First-principles data

ordered Ba$_2$Sn$_{0.5}$Ge$_{0.5}$Bi$_2$ [Cm, monoclinic], (010)-plane biaxial strain: +2.4% by r²SCAN -> V/N 40.0 Å³/atom
Sr$_2$MgPb$_3$ [Cm, monoclinic] by PET-OMat-S (machine-learned potential) -> arithmetic mean of the Voigt and Reuss shear moduli 12.15 GPa, VRH-averaged elastic modulus E 31.84 GPa, Poisson's ratio from the Hill-averaged bulk and shear moduli 0.310, longitudinal wave velocity of the polycrystalline aggregate 2.547 km s⁻¹, transverse acoustic velocity v$_T$ in polycrystalline form 1.337 km s⁻¹, elastic-constant Debye temperature T$_D$ 138.2 K
ZrGeO$_4$ [P4/nbm, tetragonal], (001)-plane biaxial strain: +2% by r²SCAN (remark: doubtful) -> hole effective mass (harmonic mean over directions) 1.089 m0
Al$_2$TeO$_6$ [P$\bar{3}$1m, trigonal], (11$\bar{2}$0)-plane biaxial strain: -1.5% by PET-OMAD-S (machine-learned potential) -> V/N 9.4 Å³/atom
CuPbS$_3$ [P2$_1$/m, monoclinic] by HSE06 (remark: doubtful: the cell's symmetry or starting geometry may have kept it from a lower structure) -> density of states within about 0.2 eV of the Fermi energy 0.229 states/eV per atom
Cs$_4$RbLiO$_2$Se [P4/mmm, tetragonal] by HSEsol -> calculated lowest direct band-gap energy E$_{dir}$ 1.899 eV
CsKOsO$_4$ [I$\bar{4}$, tetragonal] by SOGGA11-X -> calculated lowest direct band-gap energy E$_{dir}$ 4.663 eV
TaNb$_2$N$_3$ [R32, rhombohedral] by TM -> E$_{form}$ -1.28 eV/atom
ordered Y$_3$Sc$_{0.5}$In$_{0.5}$N$_4$ [P2/m, monoclinic], (100)-plane biaxial strain: -1% by HSE06 -> calculated energy gap 1.45 eV
RuNb$_2$Cr$_2$N$_5$ [Imm2, orthorhombic] by MACE-MPA-0 (machine-learned potential) -> E$_{form}$ -0.44 eV/atom
TiFe$_5$B$_2$ [Immm, orthorhombic], using the HfFe$_5$B$_2$ cell parameters by r²SCAN (remark: doubtful) -> magnetic moment 1.36 Bohr magnetons per atom
RbScO$_2$ [R$\bar{3}$m, rhombohedral] by optB88-vdW -> calculated energy gap 3.24 eV
B1 YN, uniaxially strained by +0.75% along [001] by MS2 -> strain energy per atom 0.682 meV per atom, uniaxial stress (tension positive) 2.166 GPa
K4Au4SnGe [C2] by r²SCAN -> density of states within about 0.2 eV of the Fermi energy 0.227 states/eV per atom
Ba$_2$LaAcO$_4$Br$_2$ [Amm2, orthorhombic] by r²SCAN -> V/N 24.8 Å³/atom
Co$_5$Au [Cmmm, orthorhombic] by MACE-MPA-0 (machine-learned potential) (remark: without LO-TO splitting) -> maximum zone-center phonon frequency (no LO-TO splitting) 216 1/cm
Cs$_2$NiCl$_5$ [P4/mmm, tetragonal] by PBEsol -> arithmetic mean of the Voigt and Reuss shear moduli 9.43 GPa, VRH-averaged elastic modulus E 23.09 GPa, highest phonon frequency at q = 0 for the cell used in the calculation 352.0 1/cm, maximum spin magnetic moment on a single atom 0.366 μB, Poisson's ratio from the Hill-averaged bulk and shear moduli 0.225, longitudinal wave velocity of the polycrystalline aggregate 2.807 km s⁻¹
Au$_6$InSb [I4/mmm, tetragonal] by r²SCAN -> E$_{form}$ -0.03 eV/atom
PbGeO$_3$ [Pmmn, orthorhombic] by HSE06 -> calculated energy gap 3.72 eV [expt.: PbGeO3 (phase not stated): optical gap = 3.94 eV (powder, nanostructure, flower-like microstructures of nanorods 100-300 nm wide, optical absorption edge)]
ThMn2Si2 [I4/mmm], spins 120° spiral by LDA (remark: doubtful: it includes the strain energy of another functional's geometry) -> energy relative to the solution from a ferromagnetic initial guess -18.71 meV per Mn atom
C6H22Br4N2Sn [P-1], at 2 GPa by r2SCAN+D3(BJ) (remark: doubtful) -> hole effective mass (harmonic mean over directions) 2.323 m0
Ba$_3$ScAlO$_6$ [Cmmm, orthorhombic] by rigid-ion Morse (force field) -> V/N 15.7 Å³/atom
HgCu$_3$S$_3$Te [P3m1, trigonal] by PBEsol -> E$_{form}$ -0.11 eV/atom
ordered LiCdP$_{0.5}$Sb$_{0.5}$ [R3m, rhombohedral] by PBEsol -> wavenumber of the lowest-lying optical phonon at the Brillouin zone centre (negative if imaginary) 47.41 1/cm